Crystal	System	Theory	Remark	Hf-Cl distance at the transition state (a bond that the reaction forms) [Å]	O-H distance at the transition state (a bond that the reaction forms) [Å]	Cl-H distance at the transition state (a bond that the reaction breaks) [Å]	O-Hf distance at the transition state (a bond that the reaction breaks, shorter of two) [Å]	O-Hf distance at the transition state (a bond that the reaction breaks, longer of two) [Å]	Lower bound on the transition state's imaginary frequency [cm-1]
a-HfO₂ with 6.7 OH/nm²	etch step *Hf + *OH + HCl(g) → *Hf-Cl + H2O(g) (HCl turning OH into H2O), cell area 1.19 nm²	r2SCAN+rVV10	one patch of a glass that a learned potential made; the saddle covers only a later part of the step	3.44	1.09	1.72	2.34	2.36	44